We ran r2SCAN meta-GGA on NdCuAl (space group P-62m) and found that its energy of formation is -0.41 eV/atom.
We ran r2SCAN meta-GGA on α-aluminum arsenate and found that its net moment is 0.00 μB/atom.
When the (110) surface plane of monoclinic strontium aluminate is calculated with r2SCAN meta-GGA, the surface energy is 1.48 J/m2.
We ran optB86b-vdW on HfTeSe (space group P3m1) and found that its volume is 27.4 Å³/atom.
When an iron interstitial in InY3O6 (space group R-3) is calculated with the study of a defect (r2SCAN, against HSE06's band edges), the defect's formation energy in mid-gap, under the growth that favours it is 2.05 eV and the interstitial's formation energy in mid-gap, from its element is 2.05 eV.
We ran the study of a defect (r2SCAN, against HSE06's band edges) on an arsenic-for-selenium substitution in CdAg2SiSe2S2 (space group C2) and found that its defect's formation energy in mid-gap, under the growth that favours it is 1.07 eV.
When TlAg5Y6 (space group Cmmm) is calculated with r2SCAN meta-GGA, the net moment is 0.00 μB/atom.
We ran r2SCAN meta-GGA on α-quartz silica (space group P3221) and found that its electronic permittivity by r2SCAN is 2.38. Measurements on it find an electronic permittivity of 2.4 (α-quartz).
When PbGeS2 (space group P21/m) is calculated with r2SCAN+rVV10, the shear modulus is 20 GPa and the Young's modulus is 49 GPa.
We ran HSE06 hybrid DFT on Bi2GeS4 (space group R-3m) and found that its calculated least direct gap is 1.22 eV and its calculated band gap with spin-orbit coupling is 0.74 eV.
We ran r2SCAN+rVV10 on FeSbSe (space group P21/c) and found that its density is 7.99 g/cm³, its energy above competing phases is 81 meV/atom and its cohesive energy is 3.65 eV/atom. In the lab, it shows a density of 7.65 g/cm³ (arsenopyrite type, 298 K, X-ray density).
We ran r2SCAN meta-GGA on Au3Ca2 (space group Immm) and found that its volume is 23.1 Å³/atom.
We ran r2SCAN+rVV10 on Nb2BaRb2O7 (space group I4/mmm) and found that its energy of formation is -2.92 eV/atom.
When K4As2Se5 (space group P21/c) is calculated with r2SCAN meta-GGA, the energy of formation is -0.96 eV/atom.
When Mg4RhAg3 (space group Im-3m) is calculated with r2SCAN meta-GGA, the net moment is 0.00 μB/atom.
We ran r2SCAN+rVV10 on Bi2Au2Ca3 (space group Immm) and found that its density is 7.87 g/cm³, its energy above competing phases is 97 meV/atom, its cohesive energy is 3.56 eV/atom and its states at Fermi level is 0.39 per eV per atom.